DFT results

Task: estimate the r2SCAN on HSE06 geometries result for Fe in an interstitial position in zinc-blende GeSi (#216) (an ordered alloy, charge +1, spin 3/2, about C3v symmetry, nucleus: Ge with 4 Si at 2.38 to 2.40 Å, 4.89 Å from the atom with the most spin).
Answer: net spin on the atom (in its Voronoi cell) 0.032 electrons

Q: What does DD-PBE0 on HSE06 geometries give for the complex formed by a Si vacancy and F on the C site in 4H-CSi (4H polytype, charge +2, spin 3/2, on the hexagonal site of Si and the quasi-cubic site of C, about Cs symmetry, nucleus: Si with 4 C at 1.85 to 1.90 Å, 1.85 Å from the atom with the most spin, mean of 2 alike, the higher in isotropic coupling's size of 2 such) (remark: a state with opposed spins is lower; not HSE06's ground state)?
A: The net spin on the atom (in its Voronoi cell) is 0.012 electrons.

Task: estimate the DD-PBE0 on HSE06 geometries result for the complex formed by H in an interstitial position and Mg on the Si site in α-quartz O2Si (charge 0, spin 1/2, about C1 symmetry, nucleus: Si with 4 O at 1.61 Å, 1.61 Å from the atom with the most spin).
Answer: net spin on the atom (in its Voronoi cell) -0.002 electrons

Q: What does HSE06 give for the complex formed by a substitutional Zn dopant and a substitutional Ge dopant in diamond cubic Si (#227) (charge -1, spin 1/2, about Cs symmetry, nucleus: Si with 3 Si at 2.33 to 2.36 Å and 1 Zn at 2.35 Å, 3.88 Å from the atom with the most spin, mean of 2 alike) (remark: sensitive to the k-mesh)?
A: The net spin on the atom (in its Voronoi cell) is 0.033 electrons, the net s spin on the atom (in its PAW sphere) is 0.002 electrons, the net p spin on the atom (in its PAW sphere) is 0.013 electrons and the net d spin on the atom (in its PAW sphere) is 0.002 electrons.

Q: What does PBEsol on HSE06 geometries give for Ru in an interstitial position in baddeleyite-type HfO2 (charge +1, spin 1/2, about Ci symmetry, nucleus: Hf with 7 O at 2.04 to 2.24 Å, 7.03 Å from the atom with the most spin, mean of 2 alike)?
A: The net spin on the atom (in its Voronoi cell) is 0.000 electrons.

Q: What does DD-PBE0 on HSE06 geometries give for the complex formed by a Si vacancy and a N vacancy in beta-N4Si3 (charge 0, spin 1/2, on the N site with 3 Si at a mean 1.73 Å, about Cs symmetry, nucleus: Si with 4 N at 1.71 to 1.75 Å, 1.71 Å from the atom with the most spin, mean of 2 alike)?
A: The net spin on the atom (in its Voronoi cell) is 0.004 electrons.

Task: estimate the r2SCAN on HSE06 geometries result for Ge on the Hf site in zircon-type HfO4Si (charge -1, spin 1/2, about C2v symmetry, nucleus: O with 1 Si at 1.63 Å, 1 Ge at 2.07 Å and 1 Hf at 2.23 Å, 2.07 Å from the atom with the most spin, mean of 2 alike) (remark: this charge is never the stable one).
Answer: net spin on the atom (in its Voronoi cell) 0.082 electrons